We ran r²SCAN+U on CrCuAsO₆ (P4₂nm) and found that its magnetic moment is 0.00 μB/atom.
We ran r²SCAN+rVV10 on BaSc2P2 (P-3m1) and found that its magnetic moment is 0.00 μB/atom.
We ran r²SCAN+U on Cs3MnO3 (P-1) and found that its magnetic moment is 0.00 μB/atom.
We ran r²SCAN+rVV10 on Rb2TcIBr5 (I4mm) and found that its magnetic moment is 0.00 μB/atom.
When CoNa₂Cl₂F₂ (C2/m) is calculated with r²SCAN+U, the magnetic moment is 0.43 μB/atom.
When MnF4 (I41/a) is calculated with r²SCAN+U, the magnetic moment is 0.00 μB/atom.
When SnCoV₆ (Pm3̄) is calculated with r2SCAN, the magnetic moment is 0.00 μB/atom.
When MgSr₈Ba₂ (P4/mmm) is calculated with r2SCAN, the magnetic moment is 0.00 μB/atom.
We ran r2SCAN on AuPd₆Mn (P4/mmm) and found that its magnetic moment is 0.00 μB/atom.
We ran r2SCAN on Na₂EuCO₃F₃ (Pbca) and found that its magnetic moment is 0.60 μB/atom.
We ran r2SCAN on CoLa₃Ge₃ (C2/m) and found that its magnetic moment is 0.00 μB/atom.
We ran r²SCAN+rVV10 on AgRb₂Cl₃F (Immm) and found that its magnetic moment is 0.00 μB/atom.
We ran r²SCAN+U on Nb₂Cu₃O₈ (P1̄) and found that its magnetic moment is 0.00 μB/atom.
We ran r²SCAN+U+rVV10 on K6VBr8 (Fm-3m) and found that its magnetic moment is 0.20 μB/atom.
We ran r²SCAN+U on V₂Mn₂MgO₈ (Amm2) and found that its magnetic moment is 0.00 μB/atom.
When Zn₄IrNi₅ (P4/mmm) is calculated with r2SCAN, the magnetic moment is 0.17 μB/atom.